Simulation summary

## LaIrAs (P6$_3$/mmc, hexagonal)
r²SCAN results
ε$_2$^inter(3 eV): 12
ε$_2$^inter(5 eV): 8.5

## In$_3$Sn (P4/mmm, tetragonal)
r²SCAN results
ε$_2$^inter(0.5 eV): 103
ε$_2$^inter(0.75 eV): 78
ε$_2$^inter(1 eV): 37
ε$_2$^inter(1.25 eV): 27
ε$_2$^inter(1.5 eV): 32
ε$_2$^inter(2 eV): 17

## NbMoFe$_4$ (F$\bar{4}$3m, cubic)
r²SCAN results
ε$_2$^inter(0.5 eV): 97
ε$_2$^inter(0.75 eV): 72
ε$_2$^inter(1 eV): 59
ε$_2$^inter(1.25 eV): 40
ε$_2$^inter(1.5 eV): 31
ε$_2$^inter(2 eV): 33

## Pt2SbTe3 (P-3m1)
r²SCAN+rVV10 results
ε$_2$^inter(3 eV): 13
ε$_2$^inter(5 eV): 6.1

## Ni$_5$Si$_2$ (C2/c, monoclinic)
r²SCAN results
ε$_2$^inter(0.5 eV): 77
ε$_2$^inter(0.75 eV): 46
ε$_2$^inter(1 eV): 36
ε$_2$^inter(1.25 eV): 26
ε$_2$^inter(1.5 eV): 22
ε$_2$^inter(2 eV): 15

## LaNi$_2$Rh$_3$ (P6/mmm, hexagonal)
r²SCAN results
ε$_2$^inter(3 eV): 13
ε$_2$^inter(5 eV): 6.6

## BaAg$_2$ZnGa (Imm2, orthorhombic)
r²SCAN results
ε$_2$^inter(0.5 eV): 66
ε$_2$^inter(0.75 eV): 48
ε$_2$^inter(1 eV): 37
ε$_2$^inter(1.25 eV): 27
ε$_2$^inter(1.5 eV): 32
ε$_2$^inter(2 eV): 16

## ScZrRuCu (F$\bar{4}$3m, cubic)
r²SCAN results
ε$_2$^inter(3 eV): 15
ε$_2$^inter(5 eV): 11

## La$_3$As$_2$Se (P$\bar{3}$m1, trigonal)
r²SCAN+rVV10 results
ε$_2$^inter(0.5 eV): 2.3
ε$_2$^inter(0.75 eV): 0.51
ε$_2$^inter(1 eV): 0.20
ε$_2$^inter(1.25 eV): 0.12
ε$_2$^inter(1.5 eV): 0.09
ε$_2$^inter(2 eV): 3.6

## Pd5Pt6Ga (Immm)
r²SCAN results
ε$_2$^inter(3 eV): 11
ε$_2$^inter(5 eV): 4.8

## Nb$_2$CoNi$_3$ (P6$_3$/mmc, hexagonal)
r²SCAN results
ε$_2$^inter(0.5 eV): 119
ε$_2$^inter(0.75 eV): 81
ε$_2$^inter(1 eV): 61
ε$_2$^inter(1.25 eV): 58
ε$_2$^inter(1.5 eV): 43
ε$_2$^inter(2 eV): 29

## YMg$_2$Zn$_{10}$ (Fmmm, orthorhombic)
r²SCAN results
ε$_2$^inter(0.5 eV): 64
ε$_2$^inter(0.75 eV): 59
ε$_2$^inter(1 eV): 57
ε$_2$^inter(1.25 eV): 46
ε$_2$^inter(1.5 eV): 45
ε$_2$^inter(2 eV): 34

## Ti2Co4GaGe (R-3m)
r²SCAN results
ε$_2$^inter(0.5 eV): 19
ε$_2$^inter(0.75 eV): 14
ε$_2$^inter(1 eV): 13
ε$_2$^inter(1.25 eV): 14
ε$_2$^inter(1.5 eV): 9.7
ε$_2$^inter(2 eV): 15

## Nb2WSi6 (C222)
r²SCAN results
ε$_2$^inter(3 eV): 22
ε$_2$^inter(5 eV): 21

## RhAl4Ge (I41/amd)
r²SCAN results
ε$_2$^inter(3 eV): 23
ε$_2$^inter(5 eV): 9.0

## AgZn$_8$Ga$_6$ (R$\bar{3}$, rhombohedral)
r²SCAN results
ε$_2$^inter(0.5 eV): 234
ε$_2$^inter(0.75 eV): 155
ε$_2$^inter(1 eV): 101
ε$_2$^inter(1.25 eV): 77
ε$_2$^inter(1.5 eV): 52
ε$_2$^inter(2 eV): 27

## Hf$_4$Ru$_3$Pd (Pmmm, orthorhombic)
r²SCAN results
ε$_2$^inter(0.5 eV): 46
ε$_2$^inter(0.75 eV): 40
ε$_2$^inter(1 eV): 26
ε$_2$^inter(1.25 eV): 22
ε$_2$^inter(1.5 eV): 21
ε$_2$^inter(2 eV): 15

## TaPtSe$_5$ (Cmcm, orthorhombic)
r²SCAN+rVV10 results
ε$_2$^inter(3 eV): 8.5
ε$_2$^inter(5 eV): 8.4

## Zr$_2$Fe$_2$Al (Cmmm, orthorhombic)
r²SCAN results
ε$_2$^inter(0.5 eV): 49
ε$_2$^inter(0.75 eV): 38
ε$_2$^inter(1 eV): 33
ε$_2$^inter(1.25 eV): 28
ε$_2$^inter(1.5 eV): 27
ε$_2$^inter(2 eV): 28

## Hf2NiRh (P21/m)
r²SCAN results
ε$_2$^inter(0.5 eV): 64
ε$_2$^inter(0.75 eV): 53
ε$_2$^inter(1 eV): 40
ε$_2$^inter(1.25 eV): 30
ε$_2$^inter(1.5 eV): 25
ε$_2$^inter(2 eV): 21

## CaIrGa$_5$ (P4/mmm, tetragonal)
r²SCAN results
ε$_2$^inter(3 eV): 16
ε$_2$^inter(5 eV): 7.7

## ScCuAuAl (F$\bar{4}$3m, cubic)
r²SCAN results
ε$_2$^inter(3 eV): 10
ε$_2$^inter(5 eV): 8.5

## Sc$_6$C$_2$Sb$_3$ (I4/mmm, tetragonal)
r²SCAN results
ε$_2$^inter(3 eV): 15
ε$_2$^inter(5 eV): 9.2

## Ba$_2$InSb$_2$ (Cmc2$_1$, orthorhombic)
r²SCAN+rVV10 results
ε$_2$^inter(3 eV): 14
ε$_2$^inter(5 eV): 5.9